Simulation summary

formula & space group & system & functional & remark & result \\
\hline
AuBiS$_{2}$ & R$\bar{3}$m & - & WC & without LO-TO splitting & highest-frequency Γ mode without LO–TO splitting 390 1/cm \\
Ta$_{4}$Cr$_{3}$ & P6/mmm & +3.6% [0001] uniaxial strain, lateral dimensions fixed & GGA-PBEsol & - & min. optical phonon freq. at Γ (imag. as negative) 101.9 1/cm \\
MgWRh2 & P4/mmm & +4.5% biaxial strain in the (100) plane & r²SCAN+SOC & - & electronic density of states near the Fermi level (within about 0.2 eV) 0.659 states/eV per atom; average in-plane stress (σ$_{xx}$ + σ$_{yy}$)/2 (tensile > 0) 12.24 GPa \\
V2Si & I4/mcm & - & HSE03 & - & calculated energy band gap 0.00 eV \\
Ca3BeN2O & P4/mmm & - & r²SCAN & - & ρ$_{calc}$ 2.890 g/cc; avg. NN distance r$_{NN}$ 1.994 Å; a-axis lattice constant 3.504 Å; c 8.110 Å; average first-shell bond length around the Ca site 2.465 Å \\
Ir$_{2}$Au$_{5}$ & C2/m & - & r²SCAN & - & ΔH$_{f}$ 0.33 eV per atom \\
AgGaGeS$_{4}$ & I$\bar{4}$ & - & GGA-PBEsol & - & volume per atom 21.9 Å^3/atom \\
Cs$_{3}$SbF$_{6}$ & R3 & - & GGA-PBEsol & - & direction-averaged optical dielectric constant 2.495; directionally averaged long-wavelength refractive index 1.580; birefringence (n$_{e}$ − n$_{o}$) -0.018 \\